Calculated properties

titanium nickel beryllium germanide (Ti2NiBeGe2) (P-4m2)
functional: r2SCAN+rVV10
E_f: -0.60 eV/atom

α-NiS
functional: DFT-r2SCAN
elastic shear modulus: 51 GPa
elastic modulus: 133 GPa

LiHf2Mo intermetallic (Fm-3m)
functional: DFT-r2SCAN
volume: 17.9 A^3/atom

VCl2F2 (I4/mmm)
functional: r2SCAN+rVV10
volume: 20.0 A^3/atom